Computed values

Within transition-state theory on HSE06-D3(BJ)//r²SCAN+rVV10 with a CCSD(T) cluster correction, the etch step (*Si)3Si(OH) + HCl(g) → (*Si)3SiCl + H2O(g) (HCl replacing OH) on OH-terminated Si(111) (one OH per top-layer Si) (1.15 nm² cell) (remark: r2SCAN+rVV10 missed its lab check on barriers; a higher saddle may lie on the way; the saddle covers only a later part of the step) is found to have a log10 of the rate constant in s⁻¹ for passage from the adsorbed state through the TS at 25 °C of 1.2, a log10 of the rate constant in s⁻¹ for passage from the adsorbed state through the TS at 250 °C of 6.2 and a log10 of the rate constant in s⁻¹ for passage from the adsorbed state through the TS at 600 °C of 8.9. The ligand transfer O* + SOF2 → O-SOF* + F*, which hands F to a top Si atom (originally bonded to 4 O) on a-SiO$_2$ carrying 1.4 free OH nm⁻² (1.45 nm² cell) was studied in ωB97M-V//r²SCAN+rVV10 with a CCSD(T) cluster correction (remark: not checked against measurements; one patch of a glass that a learned potential made; the site is in a strained three-membered ring; the surface is metastable, as it has a lower form), where its intrinsic barrier from the adsorbed state equals 1.56 eV, its energy of the transition state relative to the isolated reactants equals 1.08 eV, its reverse reaction barrier equals 3.03 eV and its maximum energy climb along the reaction path, from any state to a later one equals 1.56 eV. Within HISS, F on O's site next to interstitial H in wurtzite ZnO (P63mc) (net spin 1 μB at charge +1 and 0 μB at charge 0) (remark: one charge is never the lowest (negative U); the pair isn't bound at some charges; one vibration describes it poorly; such barriers missed their lab check, and real ones can be far lower) is found to have a classical electron-capture energy barrier from the crossing of the configuration-coordinate curves, initial charge +1 of 0.01 eV, an E$_b$ (Marcus), electron capture, q = +1 of 0.01 eV and a non-radiative hole-capture barrier by Marcus theory, starting from charge state 0 of 0.00 eV. Interstitial Zr in baddeleyite (ZrO$_2$) (net spin 0 μB at charge +4 and 1 μB at charge +3) was studied in DFT (r2SCAN) (remark: such energies were too low in their lab check), where its vertical emission energy for radiative electron capture at charge state +4 equals 1.18 eV and its vertical photoionization energy for electron emission from charge state +3 equals 2.74 eV. interfacial diffusion of Li at the Rh(111)/α-Al$_2$O$_3$(0001) coincidence interface with Al termination (matched at 3:1 surface cells, rotated by 30°, Al2O3 strained by -2.2% and -2.2%) was studied in DFT (r2SCAN) (remark: this method missed its lab check; an idealized interface; the cell's two interfaces act on each other across the thin layer), where its solute segregation energy from the preferred site in bulk rhodium (negative for binding) equals -0.86 eV. An O atom (neighbours Ga at 1.83 Å (which has 4 O), Ga at 1.92 Å (4 O), Ga at 1.98 Å (5 O); 1.82 Å from the defect) at an O vacancy (charge +2; the missing O was bonded to 3 Ga; nearest metals Ga at 2.0 Å, Ga at 2.2 Å, Ga at 2.6 Å, Ga at 3.1 Å and Ga at 3.4 Å) in a-Ga$_2$O$_3$ (1 eV broadening, energy scale calibrated to ZnO's measured peak) was studied in r²SCAN with half a core hole (remark: such values missed their lab check; a learned potential made the glass), where its O K-edge absorption threshold (taken at a cross-section of 0.25 Mb) equals 532.51 eV, its O K-edge XAS centroid (528–548 eV) equals 539.19 eV, its energy of the 1st of 3 peaks in the oxygen K-edge X-ray absorption spectrum equals 534.5 eV, its absorption peak position E$_{peak}$ at the O K edge (peak 2 of 3) equals 539.4 eV and its photon energy at the 3rd of 3 O K-edge absorption maxima equals 545.4 eV. the gas-phase protolysis Ru(CH2CHCH2)2(cod) + N2H4 → Ru(CH2CHCH2)(NH2NH)(cod) + CH3CHCH2 (cod: 1,5-cyclooctadiene) was studied in ωB97M-V//ωB97X-D3(BJ), where its transmission coefficient κ (Eckart tunneling, highest TS, 100 °C) equals 2.4, its transmission coefficient κ (Eckart tunneling, highest TS, 200 °C) equals 1.7, its transmission coefficient κ (Eckart tunneling, highest TS, 300 °C) equals 1.4 and its transmission coefficient κ (Eckart tunneling, highest TS, 400 °C) equals 1.3. Within ωB97M-V//ωB97X-D3(BJ), the gas-phase proton-transfer reaction Ti(OH)I$_3$ + H$_2$O → Ti(OH)$_2$I$_2$ + HI (remark: this method missed its lab check on activation energies; a structure keeps a stray imaginary mode) is found to have an enthalpy of the singlet transition state relative to the separated reactants at 298 K of 29.5 kJ mol⁻¹. the reaction AlH2(iPr-amd)* → AlH2* + iPr-amd* on Al/Cu-terminated θ-CuAl2(101) (iPr-amd: N,N'-diisopropylacetamidinate) was studied in optB88-vdW//rev-vdW-DF2 (remark: this method puts whole depositions too far uphill), where its ΔE$_{rxn}$ (species adsorbed separately) equals 0.19 eV. An In atom (bonded to 4 O at 2.03 to 2.11 Å and 1 F at 2.28 Å; bonded to the added F; 1.3 Å into the amorphous InGaZnO4 from the interface) at an O vacancy with added H and F (charge +2; 0.1 Å into the amorphous Al2O3 from the interface) in a stack of amorphous InGaZnO$_4$ with an amorphous Al$_2$O$_3$ overlayer was studied in HSE06 ΔSCF (remark: atoms' shifts narrowly missed their lab check; one small model of the interface; includes a wider rearrangement of the stack), where its In 3d chemical shift relative to the same atom in the absence of the defect equals 0.26 eV. Within hybrid DFT (HSE06), an In-for-Sn substitution paired with a Nb-for-Sn substitution in rutile SnO$_2$ (P4$_2$/mnm) (charge +1, spin 1/2, about Cs symmetry, nucleus: In with 6 O at 2.09 to 2.28 Å, part of the defect, 2.28 Å from the atom with the most spin) (remark: the isotropic part lacks core polarization) is found to have a Fermi contact hyperfine parameter a of ¹¹⁵In of -47.0 MHz and a ¹¹⁵In dipolar hyperfine coupling T (A∥ = A$_{iso}$ + 2T) of -1.88 MHz. the gas-phase dissociation MnCp(CO)(SMe2) → MnCp(CO) + Me2S was studied in r²SCAN-D4//ωB97X-D3(BJ) (remark: not checked against measurements), where its bond dissociation energy at 0 K equals 1.06 eV. Within HSE06-D3(BJ)//r²SCAN+rVV10, the reaction AsH3(g) + Cl* → AsH2* + HCl(g) (exchange with a surface group; the molecule's H atom bonds to the surface group's Cl atom, and the rest of the molecule stays on the surface) at a surface In atom on otherwise clean InP(110) (a neighbouring P bears H, 1.47 nm² cell) (remark: not checked against measurements) is found to have an E$_{ads}$ of the unreacted molecule (negative = bound) of -1.04 eV, an energy change on going from the separated reactants to the separated products of 0.65 eV, a ΔE$_{rxn}$ from the separated reactants to the adsorbed products, prior to desorption of 0.20 eV and a desorption energy of the volatile product of 0.45 eV. O on N's site next to Zr on Al's site in wurtzite AlN (P63mc) (charge -2) was studied in DFT (r2SCAN) (remark: such values missed their lab check), where its defect-induced change in the 1s binding energy of one nitrogen atom 3.7 Å from the center of the defect (initial-state model, relative to the perfect crystal) equals -1.09 eV and its defect-induced change in the 1s binding energy of one nitrogen atom 3.8 Å from the center of the defect (initial-state model, relative to the perfect crystal) equals -0.91 eV. the encounter complex in the gas-phase addition reaction of MoO$_2$Br$_2$ with HCOOH yielding MoO(HCOO)(OH)Br$_2$ (singlet) was studied in r²SCAN-D4//ωB97X-D3(BJ) (remark: not checked against measurements), where its ΔH(298 K) relative to separated reactants equals -47.1 kJ mol⁻¹. Within DFT (r2SCAN), a Ga atom (neighbours O at 1.82, 1.85 and 1.87 Å; H at 1.57 Å; nearest metal In at 3.24 Å; 1.57 Å from the defect) at interstitial H (charge -1; as H on metal; nearest metals Ga at 1.6 Å, In at 2.4 Å, In at 3.1 Å, In at 3.3 Å and Ga at 3.6 Å) in indium gallium oxide (amorphous, 3 In per 1 Ga) (remark: such values missed their lab check; a learned potential made the glass; usually not the lowest form at this charge; includes a lasting rearrangement of the glass) is found to have a ⁷¹Ga quadrupole coupling constant (C_Q) of -16.6 MHz and a η$_Q$ of 0.69. A Hf-for-Y substitution paired with a Si-for-Y substitution in bixbyite Y$_2$O$_3$ (charge 0, C1 symmetry, local vibrational mode: the 2nd highest of 3, mainly a stretch of O-Si) was studied in DFT (r2SCAN) (remark: its lab check passed, but had no case like this), where its harm. freq. equals 754 1/cm, its harmonic frequency with the defect's ²⁸Si replaced by ³⁰Si equals 746 1/cm and its harmonic vibrational frequency with ¹⁸O substituted for ¹⁶O at an O site 1.70 Å from the defect Si atom equals 733 1/cm. Within r²SCAN ΔSCF on HSE06 geometries, a Ga atom (bonded to 3 O at 1.85 to 1.92 Å and 1 In at 2.77 Å; 1.5 Å from the defect's centre; 6.8 Å into the amorphous InGaZnO4 from the interface) at an O vacancy (charge 0; 6.3 Å into the amorphous InGaZnO4 from the interface) in a stack of amorphous HfO2 on amorphous InGaZnO4 (remark: atoms' shifts narrowly missed their lab check; one small model of the interface; includes a wider rearrangement of the stack) is found to have a Ga 2p chemical shift relative to the same atom in the absence of the defect of -0.39 eV. the reaction Ni(Cp)* → Ni(cyclo[CCHCHCHCH])* + H* on Al-terminated NiAl(100) was studied in rev-vdW-DF2 (remark: this method missed its lab check), where its forward activation barrier from the adsorbed reactant equals 1.44 eV. Within ωB97X-D3(BJ), the transition state of the gas-phase protolysis Nb((CH3)3CN)(N(CH3)2)3 + H2O2 → Nb((CH3)3CN)(N(CH3)2)2(OOH) + HN(CH3)2 (singlet path) is found to have a d(Nb–N) of the breaking bond of 2.17 Å, a MBO(Nb–N) for the breaking bond of 0.61, a d(H–O) of the breaking bond of 1.26 Å, a MBO(H–O) for the breaking bond of 0.50, a length of the developing niobium–oxygen bond of 2.42 Å and a Mayer bond order between the bond-forming Nb and O atoms of 0.36. chlorine-doped GeO$_2$ in the rutile (P42/mnm) structure (Cl on 3.12% of O sites, 2.2×10²¹ Cl atoms per cm³) (periodic array of neutral dopants, at the undoped r2SCAN lattice, no spin-orbit coupling) was studied in LAK on r²SCAN geometries (remark: not checked against measurements), where its energy shift of the top of the valence band on doping, with the cores of the host atoms lined up equals -0.026 eV, its spectral weight retained by the valence band edge equals 96 %, its proportion of the VBM wavefunction residing on Cl equals 3.3 %, its ΔE$_{CBM}$ (doped minus undoped, host cores aligned) equals -0.040 eV, its spectral weight retained by the conduction band edge equals 97 % and its Cl character at the bottom of the conduction band equals 1.9 %. Within LAK on r²SCAN geometries, an O atom (bonded to 2 Ga and 1 Zn; 2.70 Å from the defect) at an O vacancy holding one H (charge +1; as H on metal; the missing O was bonded to 1 In and 2 Zn; nearest metals Zn at 1.9 Å, In at 1.9 Å, Zn at 1.9 Å, Ga at 3.5 Å and Ga at 3.7 Å) in amorphous phase of In-Ga-Zn-O with 1:2:1 cation stoichiometry (remark: such values missed their lab check; a learned potential made the glass; includes a lasting rearrangement of the glass) is found to have a ¹⁷O quadrupolar coupling constant C_Q of 5.20 MHz. H interstitial in amorphous In-W-O (In:W = 5:1) (Fermi level at the conduction band minimum, against ½H2) was studied in DFT (r2SCAN) (remark: a learned potential made the glass; the activation energy is too high, to judge by measurements on In-Ga-Zn oxides), where its standard deviation across samples of the minimum formation energy plus long-range diffusion barrier, charge +1 equals 0.11 eV. Within HSE06 on r²SCAN geometries, a Ga atom (bonded to 5 O at 1.84 to 2.08 Å) in indium gallium oxide (amorphous, 2 In per 1 Ga) (defect-free, quenched sample 6) (remark: such values missed their lab check; a learned potential made the glass) is found to have a ⁷¹Ga quadrupole coupling constant (C_Q) of 10.6 MHz. Within hybrid DFT (HSE06), a Ca-for-Zr substitution in HfZrO$_4$ (P$\bar{1}$) (an ordered alloy) is found to have a lowest charge state that is stable of -2 e. BAs (F$\bar{4}$3m) (under a constant hydrostatic pressure of 8 GPa, in tension along [100], other stresses relaxed, stress and strain counted from the hydrostatic state) was studied in DFT (r2SCAN), where its relative change in volume ΔV/V$_0$ under 30% tensile strain equals 23.4 %, its relative change in volume ΔV/V$_0$ under 32.5% tensile strain equals 24.6 %, its relative change in volume ΔV/V$_0$ under 35% tensile strain equals 25.7 % and its relative change in volume ΔV/V$_0$ under 37.5% tensile strain equals 25.5 %. a near-interface V_P-H defect in a pseudomorphic In$_{0.5}$Ga$_{0.5}$As/InP(001) heterostructure (2.3 Å into the InP from interface 1) was studied in HISS (remark: one site in one model; not checked against measurements), where its detachment energy of hydrogen as a free atom, with the charge state staying at +2 equals 2.86 eV, its detachment energy of hydrogen as a free atom, with the charge state staying at +1 equals 1.94 eV, its detachment energy of hydrogen as a free atom, with the charge state staying at 0 equals 2.56 eV, its detachment energy of hydrogen as a free atom, with the charge state staying at -1 equals 2.12 eV, its energy gain upon attaching an isolated hydrogen atom with the electron chemical potential at the VBM of In$_{0.5}$Ga$_{0.5}$As equals 2.61 eV and its binding energy relative to an isolated H atom with the Fermi level at midgap of In$_{0.5}$Ga$_{0.5}$As (positive = bound) equals 2.20 eV. the elementary step HCOOH(ad) → HCOO(ad) + H(ad) on acac-modified Rh(111) (ligand density 1.3 nm⁻²) (1.57 nm² cell, acac: acetylacetonate) was studied in RPBE//rev-vdW-DF2 (remark: any barrier to entering the layer is left out), where its energy of the activated complex relative to the reactant in the gas phase equals 0.38 eV. Within r²SCAN+rVV10//rev-vdW-DF2, the reaction CH2CHCHC* → CHCHCHC* + H* on Al/Ru-terminated RuAl(110) (remark: not checked against measurements; the slab's lower magnetic state isn't used) is found to have a ΔE$_{rxn}$ (species adsorbed separately) of -0.48 eV. Within hybrid DFT (HSE06), defect complex of an oxygen vacancy and an added nitrogen atom near the a-SiO$_2$/a-InGaZnO$_4$ heterointerface (model 2) (0.5 Å into the amorphous SiO2 from interface 2) (remark: one site in one model) is found to have a total spin magnetization in charge state +3 of 0.00 μ_B and an IAO charge of the N atom, charge state +3 of -0.20 e. the acid dissociation [Ca(HSO$_4$)(H$_2$O)$_7$]⁺ ⇌ [Ca(SO$_4$)(H$_2$O)$_7$] + H⁺ in water (ligand, in any protonation state: sulfate) was studied in ωB97M-V/C-PCM//B3LYP-D4 with no outer waters and a literature proton hydration energy (remark: the same calculation in ωB97M-V/SMD missed its lab check), where its −log K$_a$ at 25 °C equals -0.2. A Ga atom (neighbours O at 1.80, 1.81 and 1.94 Å; nearest metal Zn at 2.89 Å; 1.78 Å from the defect) with the most spin in its sphere at an O vacancy holding one H (charge 0; as H on metal; the missing O was bonded to 2 Ga and 1 Zn; nearest metals Ga at 1.7 Å, Ga at 1.8 Å, Zn at 2.0 Å, Zn at 3.8 Å and In at 3.8 Å) in a-InGaZnO$_4$ was studied in DFT (r2SCAN) (remark: a learned potential made the glass; it may ionize in a larger cell; this form is never the stable one in HSE06), where its s-projected atomic spin population (PAW sphere) equals 0.111 electrons, its p-projected spin density integrated over the atomic PAW sphere equals 0.115 electrons and its l = 2 spin population in the atom's PAW augmentation sphere equals 0.007 electrons.